BSE on r2SCAN gives Zn4BeS5 (I-4m2) a Be K-edge XLD of 14.48 Mb and a redshift of the first beryllium K-edge peak from the conduction band onset by the Bethe-Salpeter equation of 0.3 eV.
r2SCAN gives Er₅As₄Se (Immm, No. 71) a r2SCAN λ⟨ω²⟩ with spin-orbit correction where applied of 53 meV² and a logarithmic average phonon frequency ω_log in r2SCAN, including any spin-orbit correction of 16.1 meV.
PBEsol, Reuss's bound at 300 K predicts that Pm3Er (P63/mmc) has a bulk modulus in the Reuss approximation at 300 K calculated with the PBEsol functional of 37.6 GPa.
r2SCAN with independent particles and HSE06's gap, where absorption reaches 1 per μm gives Cu₂ZnSiTe₃S (Cm, No. 8) (remark: by direct transitions alone, 0.35 eV above the indirect gap) a photon energy at which the absorption coefficient reaches 1 μm⁻¹ of 1.47 eV.
PBEsol predicts that tetragonal GeS₂ (I-42d, No. 122) has a total magnetic moment per atom of 0.00 μB per atom.
r2SCAN, from the optical spectrum predicts that intermetallic Nb₃W₅ (Im-3m, No. 229) has a Drude plasma energy ħω_p of 7.58 eV.
r2SCAN predicts that the (105) face of BiSc₃Te₂ (bismuth scandium telluride) (Immm, No. 71) has a work function Φ of 3.25 eV.
r2SCAN predicts that Cu₂InGaO₄ (copper indium gallium oxide) (P-3m1, No. 164) has a volume per atom of 12.3 Å³ per atom.
r2SCAN predicts that Lu₆TeO₁₂ (R-3, No. 148) has a volume per atom of 12.9 Å³ per atom.
r2SCAN predicts that KLiSi₂O₅ (P2₁, No. 4) has a total magnetic moment per atom of 0.00 μB per atom.
r2SCAN, from the optical spectrum gives PdSbSe (P213) a Drude plasma energy ħω_p of 2.92 eV.
derived from AMSET without the carriers' screening of phonons (r2SCAN's bands fitted to HSE06's, with spin-orbit coupling), and from the phonons' Boltzmann equation (r2SCAN) gives wurtz-stannite Cu₂MgSiSe₄ a figure of merit zT at 900 K and optimal hole doping, with κl scaled from its 300 K value of 0.63.
perturbation theory (r2SCAN) gives Pb₂Bi₂O₂S₃ (C2/m, No. 12) a clamped-ion permittivity ε∞ used for AMSET transport calculations of 10.0.
Meep, on r2SCAN predicts that intermetallic MnZn₈ (I4/mmm, No. 139) has a dense-line contrast of the mask of 94.0 % and a mask-induced best-focus difference between two pitches of 18.9 nm.
r2SCANh predicts that RbNbS5 (P21/c) has a clamped-ion dielectric permittivity ε(∞) of 5.14, a min ω_opt(Γ) of 19 cm^-1 and a highest zone-centre phonon wavenumber with the longitudinal-optical (LO) correction of 541 cm^-1.
r2SCAN+rVV10 gives La₂BiN (lanthanum bismuth nitride) (P4/nmm, No. 129) a volume per atom of 27.5 Å³ per atom.
r2SCAN+U gives LaFe3(BO3)4 (R32) a phonon mean free path at 50% cumulative lattice thermal conductivity at 300 K (BTE, r2SCAN+U) of 10.9 nm and a Γ_4ph/Γ_total of heat-carrying phonons at 300 K (r2SCAN+U, BTE) of 17.6 %.
r2SCAN+rVV10 gives beta-ZnMoO₄ a ρ_calc of 5.79 g cm⁻³, an energy above the convex hull of competing phases of -60 meV per atom and an atomization energy per atom of 5.21 eV atom⁻¹. Experiment gives ZnMoO4 (P-1) a density of 4.34 g/cm³.
LDA predicts that WMo₂NiB₃ (tungsten molybdenum nickel boride) (Cmcm, No. 63) has a B0 of 348 GPa.
isotropic Eliashberg theory in r2SCAN predicts that Sc₄GeTe₃ (P2/c, No. 13) has a superconducting critical temperature Tc (isotropic Migdal–Eliashberg, r2SCAN) of 0.0 K.
r2SCAN+rVV10 gives In₆Se₇ (indium selenide) (P2₁/m, No. 11) a B0 of 42 GPa.
r2SCAN gives Zr₃AlC (zirconium aluminum carbide) (Pm-3m, No. 221) a ρ_calc of 5.63 g cm⁻³, an energy above the convex hull of competing phases of 79 meV per atom, an atomization energy per atom of 6.26 eV atom⁻¹ and a density of states at the Fermi energy of 0.41 per eV per atom.
r2SCAN gives rock-salt SnS (Fm-3m) a total magnetic moment per atom of 0.00 μB per atom.
r2SCAN+rVV10 predicts that Zr5InBi3 (P63/mcm) has a B0 of 107 GPa.
r2SCAN gives intermetallic Ca₃Mg₂In (P-3m1, No. 164) a ρ_calc of 2.64 g cm⁻³, an energy above the convex hull of competing phases of 31 meV per atom, an atomization energy per atom of 2.29 eV atom⁻¹ and a density of states at the Fermi energy of 0.58 per eV per atom.
r2SCAN predicts that Y4ZnGa3 (Im-3m) has a total magnetic moment per atom of 0.00 μB per atom.
r2SCAN+rVV10 gives wurtzite MgTe (P6₃mc, No. 186) a theoretical band gap Eg of 3.16 eV. In experiments on it, the band gap is 3.49 eV (β, wurtzite, direct).
r2SCAN gives NbOsB (niobium osmium boride) (Pbam, No. 55) a ρ_calc of 13.25 g cm⁻³, an energy above the convex hull of competing phases of -24 meV per atom, an atomization energy per atom of 7.51 eV atom⁻¹ and a density of states at the Fermi energy of 0.33 per eV per atom.
r2SCAN predicts that the (01-11) face of intermetallic Nb₄W₂Mo₃ (P-3m1, No. 164) has a work function Φ of 3.82 eV.
PBEsol predicts that PdSeS (P2₁2₁2₁, No. 19) (carriers: electrons, per-atom: 0.1) has a superconducting critical temperature Tc with 0.1 extra electrons per atom of 22.4 K, a Tc (anisotropic, 0.1 e⁻/atom doping) of 23.2 K, an electron-phonon coupling constant λ at a doping of 0.1 electrons per atom of 2.03 and an α²F-weighted log-average phonon energy with 0.1 extra electrons per atom of 10.1 meV.
r2SCAN predicts that Ca2Ag5 (Ibam) has an elastic shear modulus of 18 GPa and a Young's modulus E of 49 GPa.
r2SCAN gives Zn2In2O5 (R3m) a formation enthalpy of -1.66 eV atom⁻¹.